O vacancy at the 180° domain boundary on the (010) plane in polar Pca2₁ Hf0.5Zr0.5O2, with the tetragonal pattern reversed and the polar layers in register, which is locally Pbca, cations ordered in planes that alternate along c, at +1% biaxial strain across the polar axis, charge 0, defect at (0.25, 0.75, 0.25) of the non-polar parent's cell, 3-fold O site, one defect per 53 Å² of wall
functional: r2SCAN+rVV10
remark: not checked against measurements
binding energy to the wall (positive if they attract): 0.012 eV
size of its energy difference between the two domains: 0.000 eV

Y_Hf at the head-to-tail 90° (011) DW in o-Hf0.5Zr0.5O2 (Pca21), a twin that exchanges b and c, by the operation (a,c,b), cations ordered in planes that alternate along a, charge -1, defect at (0, 0, 0) of the non-polar parent's cell, one defect per 75 Å² of wall
functional: r2SCAN+rVV10
remark: not checked against measurements; the periodic cell distorts the wall's potential step; a deeper place may be missing; uncorrected for its images' field, which can attract the wall
binding energy to the wall (positive if they attract): 0.072 eV